Simulation summary

am-Ga2O3, Ga atom (bonded to 5 O; 2.39 Å from the defect) at an O vacancy holding one H (charge -1; as H on metal; the missing O was bonded to 3 Ga; nearest metals Ga at 1.8 Å, Ga at 1.9 Å, Ga at 2.4 Å, Ga at 3.3 Å and Ga at 3.6 Å) by HSE06 on r2SCAN geometries (remark: such values missed their lab check; a learned potential made the glass; metals trap two of the electrons, and in HSE06 such forms are almost never as stable as charge +1; the sign means little, as η is near 1) -> NQCC C_Q for Ga-71 7.0 MHz
amorphous phase of In-Ga-Zn-O with 1:3:2 cation stoichiometry, Ga atom (bonded to 5 O; 3.97 Å from the defect) at interstitial H (charge -1; as H on metal; nearest metals In at 1.7 Å, Zn at 1.9 Å, Ga at 2.3 Å, Ga at 2.9 Å and In at 3.3 Å) by r2SCAN meta-GGA (remark: such values missed their lab check; a learned potential made the glass; usually not the lowest form at this charge) -> NQCC C_Q for Ga-71 -7.8 MHz, η_Q 0.73